At the r²SCAN level, CaBi15Ti12O48 [P1] shows a volume of 12.8 Å³/atom.
At the r²SCAN level, tetragonal YScMg$_{6}$ [P4/mmm] shows a C11 of 99.4 GPa, a C12 of -0.7 GPa, a C13 of 34.1 GPa, a C33 of 63.0 GPa, a C44 of 49.8 GPa and a C66 of 15.2 GPa.
According to r²SCAN, tetragonal Rh$_{2}$MnIn [P4/mmm] has a real part of the relative permittivity at 633 nm of -1.3 and an absorptive part ε$_{2}$ of the complex permittivity for 633 nm light of 20.
According to r²SCAN, Mg2(BO3)F [R-3c] has a formation enthalpy of -3.00 eV per atom.